We ran MS-B86bl on Nb4BC7 in P-6m2 and found that its formation energy is 0.52 eV per atom.
We ran MS0 on a (10-10) slab of Al3MnY3Ge2 in P-62m (17.9 Å thick) (remark: not the ground state) and found that its work function is 2.91 eV.
We ran DFT-PBEsol on Sn5SSe4 in C2/m and found that its formation energy is -0.45 eV per atom.
When Pt4VS3Se7 in Cm is calculated with mBEEF, the density of states within about 0.4 eV of the Fermi level is 0.253 states/eV per atom, the spin polarisation near the Fermi level is 36.76 % and the largest spin moment on one atom is 1.839 μB.
We ran LDA+SOC on a (1 0 0) slab of NpAsTe in P4/nmm (4.1 Å thick) and found that its density of states within about 0.2 eV of the Fermi level is 2.475 states/eV per atom, its largest spin moment on one atom is 3.228 μB and its largest orbital moment on one atom, in size is 3.875 μB.
We ran DFT-r2SCAN on AlIn3Pd4 in R3 and found that its density of states within about 0.4 eV of the Fermi level is 0.284 states/eV per atom.
When a neutral Al-on-In antisite (site 1 of 3) in Al2Ga3In3As8 in R3m (64-atom cell, μi = μi(pure element)) is calculated with r²SCAN+D3(BJ)-ATM, the formation energy is -0.60 eV.
We ran HISS+SOC on the (110) surface of TaW2Mo in F-43m (9.0 Å film) (remark: doubtful) and found that its density of states within about 0.2 eV of the Fermi level is 0.460 states/eV per atom.